RPBE on rescaled rev-vdW-DF2 geometries predicts that subsurface interstitial F under the Al/Sc-terminated Al3Sc(111) surface (1.1 F atoms/nm², most stable site up to 2.15 Å deep) (remark: the same calculation in rev-vdW-DF2 missed its lab check on pure metals) has a formation energy of absorbed fluorine from HF(g) with ½ H2(g) as byproduct (negative means exothermic) of 0.57 eV and an energy relative to the F adatom of 2.06 eV.